First-principles data

With PBEsol, we obtain for w-BN (P63mc) (-0.8% biaxial strain in the (11-20) plane) a hole eff. mass (directional harmonic avg.) of 0.692 m_e, an energy difference ΔE with respect to the unstrained lattice of 2.643 meV atom⁻¹ and an average in-plane stress (σ_xx + σ_yy)/2 (tensile > 0) of -8.593 GPa. Calculations on rhombohedral CaBi2SnO6 (#148) (+1.5% biaxial strain in the (0001) plane, other dimensions held) with PBE (remark: doubtful) yield a hole eff. mass (directional harmonic avg.) of 3.367 m_e. Calculations on Ruddlesden-Popper distrontium stannate (#139) (+2% biaxial strain in the (001) plane) with GLLB-SC yield a hole eff. mass (directional harmonic avg.) of 1.947 m_e. With r²SCAN, we obtain for monoclinic NaHZr2O5 (#8) a hole eff. mass (directional harmonic avg.) of 1.605 m_e. With PBEsol, we obtain for trigonal CsTlSnF6 (#156) (remark: doubtful) a hole eff. mass (directional harmonic avg.) of 3.193 m_e. Calculations on rutile germanium(IV) oxide (#136) (at 9 GPa) with PBE+SOC yield a hole eff. mass (directional harmonic avg.) of 1.257 m_e. With LDA, we obtain for SnPtS4 (P-3m1) (+1% biaxial strain in the (0001) plane) (remark: doubtful: the gap is so narrow that the bands may be inverted) a hole eff. mass (directional harmonic avg.) of 1.029 m_e. With LDA, we obtain for tetragonal KMgSb (#129) (-4.5% biaxial strain in the (110) plane, other dimensions held) a hole eff. mass (directional harmonic avg.) of 0.483 m_e, an energy difference ΔE with respect to the unstrained lattice of 30.51 meV atom⁻¹ and an average in-plane stress (σ_xx + σ_yy)/2 (tensile > 0) of -4.081 GPa. With RPBE, we obtain for rock salt zinc monoxide (#225) (+1.6% biaxial strain in the (001) plane) a hole eff. mass (directional harmonic avg.) of 0.792 m_e. When unstrained ZnO (wurtzite, P63mc) is measured, the hole mass is 0.59 m_e. With LDA, we obtain for monoclinic In2GaAlN4 (#6) (+2% uniaxial strain along [010]) a hole eff. mass (directional harmonic avg.) of 0.348 m_e, an energy difference ΔE with respect to the unstrained lattice of 3.097 meV atom⁻¹ and a uniaxial stress σ (positive in tension) of 3.783 GPa. With SCAN, we obtain for rhombohedral InGa2AlO6 (#146) (+1% uniaxial strain along [1-100], other dimensions held) (remark: doubtful) a hole eff. mass (directional harmonic avg.) of 1.651 m_e. With optB88-vdW, we obtain for orthorhombic Y3TaO7 (#63) (at 16 GPa) a hole eff. mass (directional harmonic avg.) of 1.868 m_e. With PBEsol, we obtain for 6H-SiC (P63mc) (+4.5% biaxial strain in the (0001) plane, other dimensions held) a hole eff. mass (directional harmonic avg.) of 0.507 m_e, an energy difference ΔE with respect to the unstrained lattice of 71.33 meV atom⁻¹ and an average in-plane stress (σ_xx + σ_yy)/2 (tensile > 0) of 22.28 GPa. As measured, unstrained SiC (6H, P63mc) has a hole mass of 1 m_e. With PBEsol+U, we obtain for orthorhombic titanium orthosilicate (#65) a hole eff. mass (directional harmonic avg.) of 1.740 m_e. With PBE, we obtain for trigonal Mg2CdZn3O6 (#156) (+2% biaxial strain in the (0001) plane) a hole eff. mass (directional harmonic avg.) of 0.768 m_e, an energy difference ΔE with respect to the unstrained lattice of 5.214 meV atom⁻¹ and an average in-plane stress (σ_xx + σ_yy)/2 (tensile > 0) of 3.222 GPa. With PBEsol, we obtain for SrCaO2 (Pnma) (remark: doubtful) a hole eff. mass (directional harmonic avg.) of 1.280 m_e. Calculations on MgPbAl4O8 (F-43m) (on the lattice of MgCdAl4O8) with LDA (remark: doubtful) yield a hole eff. mass (directional harmonic avg.) of 1.861 m_e. With GLLB-SC, we obtain for tetragonal scandium orthotantalate (#119) (+1.5% uniaxial strain along [100]) a hole eff. mass (directional harmonic avg.) of 2.221 m_e. With rev-vdW-DF2, we obtain for monoclinic Sn3S2Se (#12) (+1% uniaxial strain along [001]) (remark: doubtful: the gap is so narrow that the bands may be inverted) a hole eff. mass (directional harmonic avg.) of 0.113 m_e. With RPBE, we obtain for monoclinic SnWO5 (#6) (remark: doubtful) a hole eff. mass (directional harmonic avg.) of 2.165 m_e. Calculations on BaCaTi2O6 (P4/mmm) with LAK (remark: doubtful) yield a hole eff. mass (directional harmonic avg.) of 1.232 m_e. Calculations on trigonal AlBN2 (#156) (+2% biaxial strain in the (0001) plane, other dimensions held) with GLLB-SC yield a hole eff. mass (directional harmonic avg.) of 0.971 m_e. With vdW-DF-C09, we obtain for tetragonal Ga5P2As3 (#119) (-0.5% uniaxial strain along [100]) a hole eff. mass (directional harmonic avg.) of 0.103 m_e. Calculations on PbCrO2 (P4/mmm) with PBEsol+U (remark: doubtful) yield a hole eff. mass (directional harmonic avg.) of 2.703 m_e.